Calculated properties

r²SCAN predicts that HfNb3Mn8 (space group Cm) has a plasma frequency of 1.62 eV, a r.m.s. Fermi speed of 1.39 ×10⁵ m/s, a resistivity–mean free path product (ρλ) of 28.3 ×10⁻¹⁶ Ω m², a minimum plasma frequency of 1.12 eV, a maximum plasma frequency of 1.88 eV and a product of resistivity and electron mean free path along the most favourable axis of 21.3 ×10⁻¹⁶ Ω m².

r²SCAN predicts that tetragonal TiCoRh4Zn2 (space group P4/mmm) has a plasma frequency of 2.02 eV, a r.m.s. Fermi speed of 1.76 ×10⁵ m/s, a resistivity–mean free path product (ρλ) of 26.2 ×10⁻¹⁶ Ω m², a minimum plasma frequency of 1.61 eV, a maximum plasma frequency of 2.20 eV and a product of resistivity and electron mean free path along the most favourable axis of 22.3 ×10⁻¹⁶ Ω m².

r²SCAN gives monoclinic Mn4Se5S (space group C2/m) a plasma frequency of 2.56 eV, a r.m.s. Fermi speed of 4.24 ×10⁵ m/s, a resistivity–mean free path product (ρλ) of 36.0 ×10⁻¹⁶ Ω m², a minimum plasma frequency of 2.28 eV, a maximum plasma frequency of 2.91 eV and a product of resistivity and electron mean free path along the most favourable axis of 28.1 ×10⁻¹⁶ Ω m².

r²SCAN predicts that monoclinic Ti2Ta3Rh (space group C2/m) has a plasma frequency of 3.79 eV, a r.m.s. Fermi speed of 3.10 ×10⁵ m/s, a resistivity–mean free path product (ρλ) of 11.5 ×10⁻¹⁶ Ω m², a minimum plasma frequency of 2.59 eV, a maximum plasma frequency of 5.10 eV and a product of resistivity and electron mean free path along the most favourable axis of 6.59 ×10⁻¹⁶ Ω m².

r²SCAN gives cubic Nb3V (space group Fm-3m) a plasma frequency of 4.21 eV, a r.m.s. Fermi speed of 3.66 ×10⁵ m/s and a resistivity–mean free path product (ρλ) of 11.3 ×10⁻¹⁶ Ω m².

r²SCAN gives orthorhombic Sr4Ca3Sn3N2 (space group Cmmm) a plasma frequency of 1.54 eV, a r.m.s. Fermi speed of 4.83 ×10⁵ m/s, a resistivity–mean free path product (ρλ) of 106 ×10⁻¹⁶ Ω m², a minimum plasma frequency of 0.58 eV, a maximum plasma frequency of 2.05 eV and a product of resistivity and electron mean free path along the most favourable axis of 60.5 ×10⁻¹⁶ Ω m².

r²SCAN gives orthorhombic Sc2HfCu4Ge4 (space group Immm) a plasma frequency of 3.29 eV, a r.m.s. Fermi speed of 4.93 ×10⁵ m/s, a resistivity–mean free path product (ρλ) of 25.4 ×10⁻¹⁶ Ω m², a minimum plasma frequency of 2.51 eV, a maximum plasma frequency of 3.68 eV and a product of resistivity and electron mean free path along the most favourable axis of 21.1 ×10⁻¹⁶ Ω m².

r²SCAN predicts that tetragonal Mg4Pd3Sn8 (space group P-4m2) has a plasma frequency of 4.84 eV, a r.m.s. Fermi speed of 6.94 ×10⁵ m/s, a resistivity–mean free path product (ρλ) of 15.4 ×10⁻¹⁶ Ω m², a minimum plasma frequency of 3.76 eV, a maximum plasma frequency of 5.30 eV and a product of resistivity and electron mean free path along the most favourable axis of 13.0 ×10⁻¹⁶ Ω m².